Calculated properties

| formula | system | functional | result |
|---|---|---|---|
| half-Heusler HfNiSi | biaxially strained by -1.5% in the (001) plane | SevenNet-0 (machine-learned potential) | volume 16.1 Å³ per atom |
| hexagonal close-packed Ta | - | GGA-PBE | density of states within about 0.2 eV of the Fermi level 1.219 states/eV per atom; mean Fermi velocity 5.195 10⁵ m/s |